crystal; symmetry; system; functional; remark; result
Pd2In3; P-3m1; Nb substituting for Pd, 1 in 12; HISS; -; average DOS within approximately ±0.4 eV of the Fermi level 0.265 states/eV per atom
HgGa2S2Se2; P1; -; sX-LDA; -; "calculated widest band gap in the vicinity of the Fermi level 1.870 eV; calculated gap between the highest occupied and lowest unoccupied levels 1.870 eV"
ordered V2Mo0.5W0.5Ni; Cmmm; -; PET-OMat-S (machine-learned potential); -; mean atomic volume 13 Å^3/atom
Ta-Pd compound Ta4Pd; Fmmm; (0 1 0) facet, 9.0 Å thick film; HISS; doubtful: it includes the strain energy of another functional's geometry; E_surf 2.6 J/m2
ZrMoO4; I41/amd; -; HSE06; -; m_e* 0.91 m0
lutetium zinc oxide Lu2ZnO4; C2/m; Al_Zn defect, on 1 of 4 sublattice sites; r2SCAN; -; "cell spin magnetic moment 1 μ_B; highest spin magnetic moment among all atomic sites 0.079 μ_B"
magnesium zinc oxide Mg2ZnO3; P4/nmm; (1 0 0) facet, 9.0 Å thick film; HSE12s; -; calculated minimum direct band gap 2.780 eV
Sr-Pd-Bi compound SrPd4Bi2; -; slab model of the (001) surface, ca. 11 Å thick, in the ordered crystal's own setting, outermost Bi sites occupied by Sn; PBEsol; -; average DOS within approximately ±0.2 eV of the Fermi level 0.568 states/eV per atom
Y-Ni-Al-Tl compound YNi3AlTl; Imma; -; PET-OMat-S (machine-learned potential); -; mean atomic volume 16 Å^3/atom
Y-V-Al compound YV2Al4; I4/mmm; (1 0 1) facet, 8.2 Å thick film; r2SCAN; -; average DOS within approximately ±0.2 eV of the Fermi level 0.802 states/eV per atom
Sn2Si2CGe3; Cmm2; neutral C vacancy (next to 4 Sn), 32-atom cell; r2SCAN; -; "average outward displacement of the defect's nearest neighbors -0.122 angstrom; maximum host-atom displacement 0.257 angstrom"
barium copper oxide Ba2Cu3O5; Cmmm; (1 0 0) facet, 7.9 Å thick film; PBEsol; -; E_surf 0.7 J/m2
3C-SrIrO3 (1 0 0) surface; -; 5.6 Å thick film; HSE06; doubtful: it includes the strain energy of another functional's geometry; E_surf 1.2 J/m2
gold indium germanide Au8In2Ge; Immm; (0 0 1) facet, 17.7 Å thick film; r2SCAN; -; calculated band gap 0.0 eV
scandium copper oxide ScCu2O4; I4_1/a; He_i[0] defect, supercell size: 28 atoms, reference: pure elements; PBEsol; -; E_f 2.7 eV
V2O5; P-1; Re substituting for V (5-fold site), 1 in 8; rVV10; doubtful; energy of substitution 2.8 eV
lanthanum iridium boride La2Ir5B4; Fmmm; Co_Ir defect (site 2 of 3), on 1 of 15 sublattice sites; PBEsol; -; energy of substitution 0.5 eV
Li3Hg2In3Se3S5; P1; -; r2SCAN; -; calculated band gap 1.6 eV
YNbAsO; P4/nmm; -; PBEsol+DMFT; -; "largest screened d-shell local moment in the paramagnetic phase 0.157 μ_B; largest instantaneous d-shell moment m_inst 1.728 μ_B; quasiparticle mass renormalisation 1.127"
GaSO3H; P-1; -; HSE06; doubtful: it includes the strain energy of another functional's geometry; ΔH_f -1.1 eV per atom
ordered Mg0.5Hg0.5I (11-20) surface; R-3m; 12.3 Å thick film; LDA; -; ionization potential 5.3 eV
chalcopyrite magnesium silicon diphosphide; -; Y_Mg defect, on 1 of 10 sublattice sites; mBJ; doubtful; "cell spin magnetic moment 0.333 μ_B; highest spin magnetic moment among all atomic sites 0.104 μ_B"
scandium indium gallium nitride Sc2In3GaN6; C2/m; -; HSE06; -; calculated minimum direct band gap 1.699 eV
In5GaP4As2; P-4m2; S_P defect (next to 4 In), on 1 of 8 sublattice sites; r2SCAN; -; "cell parameter a 4.191 angstrom; lattice parameter c 17.75 angstrom; average distance from the dopant site to its 4 nearest neighbors 2.639 angstrom; relative change in volume per atom 1.278 %"
CoPt2; I4/mmm; (100) surface, 5.4 Å film; r2SCAN; -; work function φ 5.2 eV
Sr2SbBr (1 0 0) surface; I4_1/amd; 9.7 Å thick film; PBEsol; -; CBM depth below vacuum 2.4 eV
LaHS2 (1 1 0) surface; P2_1/m; 10.1 Å thick film; PBEsol; -; "separation of the film's two opposite outermost atomic planes 8.818 angstrom; minimum interatomic distance 1.361 angstrom"
hafnium nickel aluminum antimonide Hf2Ni2AlSb; Fdd2; -; r2SCAN; -; "calculated widest band gap in the vicinity of the Fermi level 0.638 eV; calculated gap between the highest occupied and lowest unoccupied levels 0.638 eV"
Sr-Mg-La-In compound SrMgLaIn; P4mm; (1 1 0) facet, 5.6 Å thick film; r2SCAN; -; "average nearest-neighbor distance 3.337 angstrom; separation of the film's two opposite outermost atomic planes 3.394 angstrom; minimum interatomic distance 3.259 angstrom"
LaRuAsO (1 0 0) surface; P4/nmm; 8.2 Å thick film; PBEsol; -; work function φ 3.7 eV
Mg-Pd-Ga compound Mg2PdGa3; P6_3/mmc; (10-10) facet, 13.6 Å thick film; GAM; doubtful: it includes the strain energy of another functional's geometry; E_surf 0.6 J/m2
Mg-Y-Pd compound Mg2YPd3; P4/mmm; Ca_Y defect, on 1 of 4 sublattice sites; r2SCAN; -; "cell parameter a 3.279 angstrom; lattice parameter c 9.838 angstrom; average distance from the dopant site to its 14 nearest neighbors 3.137 angstrom; relative change in volume per atom -0.358 %"